DFT results

- the Al vacancy on Al-terminated Os2Al3-type Ru2Al3(101), ideal cut, lowest-energy termination: RPBE (remark: not checked against measurements; this ideal face wouldn't be stable in equilibrium; uses lower magnetic states in which it wasn't relaxed) effective formation energy for the stoichiometric composition of the bulk at 300 °C, relative to that bulk 0.80 eV
- Al surface vacancy on Al/Sc-terminated L1_2-Al3Sc(111), ideal, unreconstructed surface: RPBE (remark: not checked against measurements) effective formation energy for the stoichiometric composition of the bulk at 300 °C, relative to that bulk 0.97 eV